Crystal & Case & Method & Remark & Result \\
\hline
C-on-O substitutional defect near the amorphous SiO$_{2}$/amorphous InGaZnO$_{4}$ heterointerface & z = 5.4 Å into amorphous InGaZnO$_{4}$, with z = 0 at interface 1 & HSE & one site in one model; a metastable level; the glass itself may hold the carrier; includes a wider rearrangement of the stack; an unsure charge correction; this method missed its lab check & +3/+2 trap level above the valence band edge of amorphous InGaZnO$_{4}$ 2.12 eV \\
Zn-on-Hf substitutional defect near the amorphous HfO$_{2}$/amorphous InGaZnO$_{4}$ heterointerface & a-HfO$_{2}$ side, 5.5 Å from interface 2, site with 7 O nearest neighbors & HISS & one site in one model; a metastable level in HSE06; the same calculation in HSE06 missed its lab check & -1/-2 trap level above the valence band edge of amorphous InGaZnO$_{4}$ 1.67 eV \\
W-on-Ga substitutional defect near the amorphous Al$_{2}$O$_{3}$/amorphous InGaZnO$_{4}$ heterointerface & a-InGaZnO$_{4}$ side, 0.6 Å from interface 2, site with 5 O nearest neighbors & HISS & one site in one model; one charge is only metastable; the glass itself may hold the carrier; an unsure charge correction & +2/+1 trap level above the valence band edge of amorphous InGaZnO$_{4}$ 4.01 eV \\